First-principles data

TaNbS (P4/nmm) by r²SCAN → mean Bader basin volume (Ta) 17.1 Å³, mean Bader basin volume (Nb) 15.1 Å³, mean Bader basin volume (S) 19.7 Å³
Y2Pd3Ga5 (Cmc21) by r²SCAN → mean Bader basin volume (Y) 15.2 Å³, mean Bader basin volume (Pd) 21.5 Å³, mean Bader basin volume (Ga) 16.9 Å³
NaYB12 (Fm-3m) by r²SCAN → mean Bader basin volume (Na) 8.8 Å³, mean Bader basin volume (Y) 14.9 Å³, mean Bader basin volume (B) 9.7 Å³
La3CuGa2 (Pnma) by r²SCAN → mean Bader basin volume (La) 26.9 Å³, mean Bader basin volume (Cu) 20.3 Å³, mean Bader basin volume (Ga) 30.8 Å³
HfRhPtZn (F-43m) by r²SCAN → mean Bader basin volume (Hf) 12.0 Å³, mean Bader basin volume (Rh) 18.1 Å³, mean Bader basin volume (Pt) 21.1 Å³, mean Bader basin volume (Zn) 11.6 Å³
BaRuAgP (P4/nmm) by r²SCAN → mean Bader basin volume (Ba) 27.9 Å³, mean Bader basin volume (Ru) 16.6 Å³, mean Bader basin volume (Ag) 28.2 Å³, mean Bader basin volume (P) 21.1 Å³
YPdGa (P-62m) by r²SCAN → mean Bader basin volume (Y) 15.2 Å³, mean Bader basin volume (Pd) 24.0 Å³, mean Bader basin volume (Ga) 19.5 Å³
K3BrF2 (Immm) by r²SCAN+rVV10 → mean Bader basin volume (K) 20.6 Å³, mean Bader basin volume (Br) 46.1 Å³, mean Bader basin volume (F) 19.1 Å³
KNaSmNbO5 (P4/nmm) by r²SCAN → mean Bader basin volume (K) 20.0 Å³, mean Bader basin volume (Na) 8.0 Å³, mean Bader basin volume (Sm) 15.0 Å³, mean Bader basin volume (Nb) 10.2 Å³, mean Bader basin volume (O) 15.9 Å³
C4H6N4O3S2 (P-1) by r²SCAN+rVV10 → mean Bader basin volume (C) 7.8 Å³, mean Bader basin volume (H) 4.1 Å³, mean Bader basin volume (O) 17.9 Å³, mean Bader basin volume (N) 14.3 Å³, mean Bader basin volume (S) 14.2 Å³
K3Ce3MgS8 (R-3m) by r²SCAN+rVV10 → mean Bader basin volume (K) 21.6 Å³, mean Bader basin volume (Ce) 19.0 Å³, mean Bader basin volume (Mg) 6.2 Å³, mean Bader basin volume (S) 34.6 Å³
Y4As2PSe (P2/m) by r²SCAN → mean Bader basin volume (Y) 15.5 Å³, mean Bader basin volume (As) 33.1 Å³, mean Bader basin volume (P) 32.1 Å³, mean Bader basin volume (Se) 31.8 Å³
HgTaS2 (R-3m) by r²SCAN+rVV10 → mean Bader basin volume (Hg) 28.9 Å³, mean Bader basin volume (Ta) 12.1 Å³, mean Bader basin volume (S) 22.3 Å³
K2Cu2SeS (Amm2) by r²SCAN+rVV10 → mean Bader basin volume (K) 22.8 Å³, mean Bader basin volume (Cu) 19.9 Å³, mean Bader basin volume (Se) 42.1 Å³, mean Bader basin volume (S) 38.2 Å³
Sc4AuS2 (Cmcm) by r²SCAN → mean Bader basin volume (Sc) 12.8 Å³, mean Bader basin volume (Au) 37.0 Å³, mean Bader basin volume (S) 24.9 Å³
Sc2InIO8 (Cmmm) by r²SCAN → mean Bader basin volume (Sc) 8.5 Å³, mean Bader basin volume (In) 11.9 Å³, mean Bader basin volume (I) 8.3 Å³, mean Bader basin volume (O) 13.5 Å³
Au11In9 (C2/m) by r²SCAN → mean Bader basin volume (Au) 22.5 Å³, mean Bader basin volume (In) 19.1 Å³
Sc6RuPd5 (Cmmm) by r²SCAN → mean Bader basin volume (Sc) 10.7 Å³, mean Bader basin volume (Ru) 25.2 Å³, mean Bader basin volume (Pd) 24.2 Å³
CaNi5Sn (Pnma) by r²SCAN → mean Bader basin volume (Ca) 12.0 Å³, mean Bader basin volume (Ni) 13.4 Å³, mean Bader basin volume (Sn) 19.4 Å³
YOCl (R-3m) by r²SCAN+rVV10 → mean Bader basin volume (Y) 12.8 Å³, mean Bader basin volume (O) 14.3 Å³, mean Bader basin volume (Cl) 30.2 Å³
CsYbInSe3 (Cmcm) by r²SCAN+rVV10 → mean Bader basin volume (Cs) 38.9 Å³, mean Bader basin volume (Yb) 16.7 Å³, mean Bader basin volume (In) 20.2 Å³, mean Bader basin volume (Se) 39.0 Å³
C4H9Cl3Sn (P21/m) by r²SCAN+rVV10 → mean Bader basin volume (Sn) 17.0 Å³, mean Bader basin volume (C) 9.6 Å³, mean Bader basin volume (H) 6.9 Å³, mean Bader basin volume (Cl) 32.9 Å³
TiRuAl (Cmcm) by r²SCAN → mean Bader basin volume (Ti) 10.6 Å³, mean Bader basin volume (Ru) 22.5 Å³, mean Bader basin volume (Al) 10.9 Å³
Ba2Au4Ga3Sn (P-4m2) by r²SCAN → mean Bader basin volume (Ba) 25.7 Å³, mean Bader basin volume (Au) 27.3 Å³, mean Bader basin volume (Ga) 17.7 Å³, mean Bader basin volume (Sn) 23.4 Å³
Ta3Ga2N (P4132) by r²SCAN → mean Bader basin volume (Ta) 14.8 Å³, mean Bader basin volume (Ga) 15.3 Å³, mean Bader basin volume (N) 9.9 Å³
Ti4TaMo (C2/m) by r²SCAN → mean Bader basin volume (Ti) 12.7 Å³, mean Bader basin volume (Ta) 25.1 Å³, mean Bader basin volume (Mo) 25.1 Å³
C15H18N4O2 (P-1) by r²SCAN+rVV10 → mean Bader basin volume (C) 9.9 Å³, mean Bader basin volume (H) 5.5 Å³, mean Bader basin volume (O) 17.4 Å³, mean Bader basin volume (N) 13.6 Å³
YCu3Ga4 (P4/mmm) by r²SCAN → mean Bader basin volume (Y) 16.0 Å³, mean Bader basin volume (Cu) 16.3 Å³, mean Bader basin volume (Ga) 16.6 Å³
LiBi4Nb3O14 (C2/c) by r²SCAN → mean Bader basin volume (Li) 3.4 Å³, mean Bader basin volume (Bi) 18.1 Å³, mean Bader basin volume (Nb) 9.1 Å³, mean Bader basin volume (O) 14.1 Å³
ordered Ta0.5Nb0.5Mn (P4/mmm) by r²SCAN → mean Bader basin volume (Ta) 14.6 Å³, mean Bader basin volume (Nb) 14.1 Å³, mean Bader basin volume (Mn) 14.0 Å³
Pt4AuP (C2/c) by r²SCAN → mean Bader basin volume (Pt) 17.2 Å³, mean Bader basin volume (Au) 18.1 Å³, mean Bader basin volume (P) 10.3 Å³
K2AgYCl6 (P21/c) by r²SCAN+rVV10 → mean Bader basin volume (K) 20.9 Å³, mean Bader basin volume (Ag) 19.3 Å³, mean Bader basin volume (Y) 13.8 Å³, mean Bader basin volume (Cl) 32.5 Å³